Simulation summary

* one Sr atom on free-standing pristine monolayer InSe: rev-vdW-DF2 on r2SCAN+rVV10 geometries (remark: not checked against measurements; may not be converged; a trap on the path costs more to leave) permeation barrier across the sheet, referenced to the landing site 1.03 eV
* one Ni atom on free-standing monolayer 1T-PtSe2 with two Se vacancies, one in each face and as close as they can be: HSE06+rVV10 on r2SCAN+rVV10 geometries (remark: not checked against measurements) permeation barrier across the sheet, referenced to the landing site 0.96 eV
* one W atom on freestanding single-layer h-BN with an isolated B monovacancy: HSE06+rVV10 on r2SCAN+rVV10 geometries (remark: not checked against measurements; assumes that the spin changes freely; leaving the opening costs more) permeation barrier across the sheet, referenced to the landing site 1.48 eV
* one Mn atom on suspended graphene containing a single C vacancy: RPBE on r2SCAN+rVV10 geometries (remark: not checked against measurements; leaving the opening costs more) permeation barrier across the sheet, referenced to the landing site 2.86 eV
* one Cs atom on free-standing monolayer h-BN with a single B vacancy: RPBE on r2SCAN+rVV10 geometries (remark: not checked against measurements) permeation barrier across the sheet, referenced to the landing site 7.28 eV
* single Bi atom on freestanding 1H-TaS2 monolayer with one S vacancy in the top S layer: RPBE on rev-vdW-DF2 geometries (remark: not checked against measurements) activation energy for passing through the sheet from above, starting from the landing site 4.96 eV, Ea for penetration of the sheet from below, from the landing site 3.81 eV
* one Fe atom on free-standing monolayer h-BN with a single N vacancy: HSE06+rVV10 on r2SCAN+rVV10 geometries (remark: not checked against measurements; leaving the opening costs more) activation energy for passing through the sheet from above, starting from the landing site 3.35 eV, Ea for penetration of the sheet from below, from the landing site 3.35 eV
* one Ti adatom on unsupported graphene with a four-atom hole (a C and its three first neighbours) whose 6 dangling bonds are each passivated by one H: HSE06+rVV10 on r2SCAN+rVV10 geometries (remark: not checked against measurements; leaving the opening costs more) permeation barrier across the sheet, referenced to the landing site 0.11 eV, penetration barrier through the sheet from the most stable site 0.21 eV
* one Ga atom on free-standing pristine hexagonal bilayer SiO2: r2SCAN+rVV10 (remark: not checked against measurements) permeation barrier across the sheet, referenced to the landing site 0.75 eV
* one Mo atom on free-standing monolayer 1H-MoS2 with one S vacancy in the upper face, at 6% biaxial tension: HSE06+rVV10 on r2SCAN+rVV10 geometries (remark: not checked against measurements; a trap on the path costs more to leave; assumes that the spin changes freely; leaving the opening costs more) activation energy for passing through the sheet from above, starting from the landing site 0.09 eV, Ea for penetration of the sheet from below, from the landing site 0.88 eV
* one Au atom on free-standing monolayer h-BN with a single B vacancy, at 4% biaxial tension: rev-vdW-DF2 on r2SCAN+rVV10 geometries (remark: not checked against measurements; assumes that the spin changes freely; leaving the opening costs more) permeation barrier across the sheet, referenced to the landing site 0.53 eV
* one Cu atom adsorbed on free-standing monolayer h-BN with a six-atom (one-ring) hole whose 6 rim atoms are each capped by one H: rev-vdW-DF2 on r2SCAN+rVV10 geometries (remark: not checked against measurements) permeation barrier across the sheet, referenced to the landing site 0.55 eV